K5AmMo4O16 (space group #10) by r2SCAN -> nearest neighbours (Mo–O) 1.73 Å, nearest neighbours (Am–O) 2.32 Å, nearest neighbours (K–O) 2.59 Å